{"formula": "monoclinic InAlGaP2Sb", "sg": "#8", "xc": "LDA", "remark": "doubtful: it includes the strain energy of another functional's geometry", "energy of mixing from InGa2P2Sb and InAl2P2Sb in the Cm structure [meV/atom]": 12.52}